DFT results

At the mBJ level, Sr3SnTe4 [Pmm2, No. 25] shows a calculated E_gap of 1.1 eV. At the vdW-DF-cx level, Ba2ScMoO6 [Fm-3m, No. 225] shows a calculated E_gap of 0.0 eV. According to HSE06+D3(BJ), C4N5Se3 [P-1, No. 2] ((001)-plane biaxial strain: +1%) has a calculated E_gap of 0.0 eV. At the vdW-DF-cx level, Na3AlF6 [I4/mmm, No. 139] shows a calculated E_gap of 5.4 eV. According to DFT-HSE06, Ta3V3In2 [I4mm, No. 107] has a calculated E_gap of 0.0 eV. At the DD-r2SCANH level, Rb2MoOCl5 [I4mm, No. 107] ((110)-plane biaxial strain: +1%) shows a calculated E_gap of 4.6 eV. At the DFT-HSE06 level, ZrNH [F-43m, No. 216] shows a calculated E_gap of 2.7 eV. According to DFT-r2SCAN, InAl3As2Bi2 [P3m1, No. 156] has a calculated E_gap of 0.0 eV. At the M08-HX level, Sr2NbN3 [C2/c] (+2% biaxial strain in the (001) plane) (remark: doubtful: the step to a band edge, which was taken from another method's bands, may not hold here) shows a calculated E_gap of 5.7 eV. At the DFT-HSE06 level, MgTa2S4 [Imm2, No. 44] (under an applied pressure of 4 GPa) shows a calculated E_gap of 0.6 eV. At the DFT-HSE06 level, MnSTe [P-6m2, No. 187] (remark: not the ground state) shows a calculated E_gap of 0.0 eV. At the DFT-HSE06 level, Li5PO [P4/mmm] shows a calculated E_gap of 1.3 eV. According to PBE0-1/3, C2H6N10S2 [P-1] (-0.5% biaxial strain in the (001) plane) has a calculated E_gap of 4.8 eV. At the TPSSh level, C6H7ClO3 [P1] shows a calculated E_gap of 6.3 eV. According to DFT-HSE06, ZnZrF6 [R-3, No. 148] has a calculated E_gap of 8.8 eV. At the HSEsol level, GdNiO2 [P4/mmm] shows a calculated E_gap of 0.0 eV.